Computed values

Compound  Space group  Functional  Remark  Top optical phonon [cm-1]
Au2 Cu3  R-3m  EAM (force field)  without LO-TO splitting  308